{"compound": "(101) surface of α-cristobalite SiO₂ with a single-silanol density of 4.9 nm⁻²", "system": "surface O atom (bonded to H and Si, and to Zr of the adsorbate; level with the adsorbate-free surface's top heavy atom) beside reacted Zr(NMe2)4 (turned into C8H26N4Zr (with H2 from the slab, on O)), coverage 0.61 × 10¹⁴ cm⁻²", "method": "r2SCAN on r2SCAN+rVV10 geometries", "remark": "other products may be lower", "ground-state q_Bader(O) [e]": -1.42, "O Bader charge (core-hole state, incl. hole charge) [e]": -0.89}
{"compound": "pristine (0001) facet of α-phase Al₂O₃", "system": "surface O atom (bonded to 3 Al, and to Ga of the adsorbate; level with the adsorbate-free surface's top heavy atom) beside intact adsorbed GaMe3, coverage 0.73 × 10¹⁴ cm⁻²", "method": "r2SCAN on r2SCAN+rVV10 geometries", "remark": "at best metastable, as a reacted form is lower", "ground-state q_Bader(O) [e]": -1.58, "O Bader charge (core-hole state, incl. hole charge) [e]": -0.94}
{"compound": "am-HfO₂ with a surface OH concentration of 6.7 per nm²", "system": "surface O atom (bonded to 2 Hf, and to Al of the adsorbate; 1.0 Å below the adsorbate-free surface's top heavy atom) beside the adsorbed product of the step O-H* + AlEt3 → O-AlEt2* + C2H6, coverage 0.84 × 10¹⁴ cm⁻²", "method": "r2SCAN on r2SCAN+rVV10 geometries", "remark": "one small patch, and a learned potential made the glass; the product may have lower forms", "ground-state q_Bader(O) [e]": -1.43, "O Bader charge (core-hole state, incl. hole charge) [e]": -0.84}
{"compound": "ZrO₂(1̄11) (monoclinic, clean surface)", "system": "O atom (bonded to C; one of 3 alike) of intact adsorbed Mo(CO)6, coverage 0.75 × 10¹⁴ cm⁻²", "method": "r2SCAN on r2SCAN+rVV10 geometries", "ground-state q_Bader(O) [e]": -1.16, "O Bader charge (core-hole state, incl. hole charge) [e]": -0.69, "Bader electrons gained by the adsorbate upon core-hole creation (overestimates the charge transfer)": 0.14, "highest minus lowest initial-state O 1s core-level shift (CLS) among like atoms [eV]": 0.53}